Crystal & Symmetry & Functional & Energy of mixing from InGa3P4 and InAl3P4 in the Pmm2 structure [meV/atom] \\
\hline
InAl2GaP4 & Pmm2 & B1WC & 0.191 \\